DFT results

When V_O + 2 F near the a-HfO2/a-Al2O3 interface (0.1 Å into the a-Al2O3 from interface 1) is calculated with r²SCAN (remark: one site in one model; a metastable level in HSE06; includes a wider rearrangement of the stack; its depth differs with its charge; the same calculation in HSE06 missed its lab check), the Fermi level above the amorphous HfO2 VBM at which charge states +1 and 0 have equal formation energy is 0.39 eV.
When the oxygen vacancy (V_O) with adjacent aluminum-for-hafnium substitution (2 Al for 2 Hf) near the interface of amorphous SiO2 with amorphous HfO2 (1.2 Å into the a-HfO2 from interface 1) is calculated with TASK (remark: one site in one model; one charge is only metastable; includes a wider rearrangement of the stack; the same calculation in HSE06 missed its lab check), the Fermi level above the amorphous HfO2 VBM at which charge states +1 and 0 have equal formation energy is -1.61 eV.